## hexagonal Y3Pt2Ni3 (space group #189)
SevenNet-0 (machine-learned potential) results
bulk modulus K: 121 GPa

## half-Heusler ScNiSb (space group F-43m)
GGA-PBEsol results
bulk modulus K: 116 GPa

## monoclinic ScZrFeGe2 (space group #12)
GGA-PBEsol results
bulk modulus K: 139 GPa

## La4Zn3 (space group R-3)
r2SCAN meta-GGA results
bulk modulus K: 43 GPa